[r²SCAN+U+V] MnSbTe2I (P3m1), element: Mn: mean U_LR (r2SCAN) = 4.47 eV, mean extended Hubbard parameter V for metal–ligand pairs (r2SCAN, linear response) = 0.26 eV
[r²SCAN+U+V] infinite-layer SrFeO2 (P4/mmm), element: Fe: mean U_LR (r2SCAN) = 6.45 eV, mean extended Hubbard parameter V for metal–ligand pairs (r2SCAN, linear response) = 1.16 eV
[r²SCAN+U+V] CrCuF₆ (R3̄), element: Cu: mean U_LR (r2SCAN) = 5.95 eV, mean extended Hubbard parameter V for metal–ligand pairs (r2SCAN, linear response) = 0.91 eV
[r²SCAN+U+V] CrSeCl (Pmma), element: Cr: mean U_LR (r2SCAN) = 5.71 eV, mean extended Hubbard parameter V for metal–ligand pairs (r2SCAN, linear response) = 0.37 eV